Calculated properties

DFT-r2SCAN predicts that Mg6Hf2ZrIn3 (C2/m) (at 2 GPa) has a minimum optical phonon frequency ω_min at the Γ point (imaginary modes negative) of 79.12 cm⁻¹.
DFT-r2SCAN gives CrSi2-type tantalum digermanide (at 10 GPa) a minimum optical phonon frequency ω_min at the Γ point (imaginary modes negative) of 77.80 cm⁻¹.
DFT-r2SCAN predicts that Nb7Au (P4/mmm) (at 4 GPa) has a minimum optical phonon frequency ω_min at the Γ point (imaginary modes negative) of 96.69 cm⁻¹.
DFT-r2SCAN predicts that VRuNi (P-6m2) has a minimum optical phonon frequency ω_min at the Γ point (imaginary modes negative) of -145.1 cm⁻¹.